Computed values

HgSnSe (P3m1); optPBE-vdW; softest optical mode frequency at q = 0 (negative if unstable): 47.50 cm-1
EuRhSi (P4/nmm); GGA-PBEsol; softest optical mode frequency at q = 0 (negative if unstable): 91.88 cm-1
VMo5Ge2 (P-4m2); MACE-MPA-0 (machine-learned potential); softest optical mode frequency at q = 0 (negative if unstable): 113.4 cm-1
ZrPtSn (F-43m), -1.5% uniaxial strain along [001]; PET-OMAD-S (machine-learned potential); softest optical mode frequency at q = 0 (negative if unstable): 166.0 cm-1
PtIn2 (Fm-3m), -1.2% biaxial strain in the (111) plane; DFT-LDA; softest optical mode frequency at q = 0 (negative if unstable): 149.6 cm-1
SrPbSn2O6 (R3), +0.8% uniaxial strain along [0001]; r²SCAN; softest optical mode frequency at q = 0 (negative if unstable): 92.38 cm-1; orientationally averaged electronic relative permittivity ε_r,∞: 4.248; orientationally averaged refractive index in the long-wavelength limit: 2.061; double refraction (n_e − n_o): -0.030
delafossite PdCoO2 (R-3m), +1.5% uniaxial strain along [1-100]; HSE; softest optical mode frequency at q = 0 (negative if unstable): 171.4 cm-1
MgSe2 (R-3m); r²SCAN; softest optical mode frequency at q = 0 (negative if unstable): 93.23 cm-1
Sr2CaInC (P4/mmm); r²SCAN; softest optical mode frequency at q = 0 (negative if unstable): 52.78 cm-1
TlGaTe2 (P3m1); rVV10; softest optical mode frequency at q = 0 (negative if unstable): 15.68 cm-1
InAl2Sn (Fm-3m); GGA-PBEsol; softest optical mode frequency at q = 0 (negative if unstable): 94.79 cm-1
Zn4Se3Te (Pmm2), +1.8% shear strain between [100] and [001]; rVV10; softest optical mode frequency at q = 0 (negative if unstable): 43.48 cm-1
Mg2Pb2SnS5 (R3m), -1.2% uniaxial strain along [0001]; r²SCAN; softest optical mode frequency at q = 0 (negative if unstable): 34.82 cm-1
AlSb (P42/mnm); DFT-LDA; softest optical mode frequency at q = 0 (negative if unstable): 10.80 cm-1
CuBOSe (Cc), at 6 GPa; PBEsol+U; softest optical mode frequency at q = 0 (negative if unstable): 54.32 cm-1; orientationally averaged electronic relative permittivity ε_r,∞: 7.434; orientationally averaged refractive index in the long-wavelength limit: 2.727
B5N3PAs (Imm2), +0.75% shear strain between [001] and [100]; HSE; softest optical mode frequency at q = 0 (negative if unstable): 184.4 cm-1
Ta7Ir (I4/mmm); GGA-PBEsol; softest optical mode frequency at q = 0 (negative if unstable): 112.2 cm-1
CoAuIn (Imma); GGA-PBEsol; softest optical mode frequency at q = 0 (negative if unstable): -44.66 cm-1
PtPb2 (Fm-3m); PET-MAD-S 1.6 (machine-learned potential); softest optical mode frequency at q = 0 (negative if unstable): 95.23 cm-1
NaRhF6 (R-3); GGA-PBEsol (remark: doubtful: two programs disagree under PBEsol); softest optical mode frequency at q = 0 (negative if unstable): 60.68 cm-1
SrPdIn (C2/m); GGA-PBEsol; softest optical mode frequency at q = 0 (negative if unstable): 74.83 cm-1; electron-phonon coupling constant λ: 0.352; conduction-electron mean free path at 300 K: 7.326 nm
CoPdPt2N (P4/mmm), on the lattice of CoPdNi2N; HSE; softest optical mode frequency at q = 0 (negative if unstable): -57.54 cm-1
Rh5Mg (Cmmm); r²SCAN; softest optical mode frequency at q = 0 (negative if unstable): 132.5 cm-1
LaMn2Si2 (I4/mmm); HISS (remark: doubtful); softest optical mode frequency at q = 0 (negative if unstable): 138.0 cm-1